Simulation summary

## La$_{2}$HfN$_{2}$S$_{2}$ (I4/mmm)
DFT (r2SCAN) results
pressure derivative of the band gap: -23.0 meV/GPa
calculated derivative of the band gap with respect to ln V: 2.64 eV
calculated volume deformation potential of the minimum direct band gap: 1.77 eV
inverse volume compressibility: 115 GPa

## Cu$_{3}$AsS (P2$_{1}$/m)
DFT (r2SCAN) results
formation energy from the elements: -0.09 eV per atom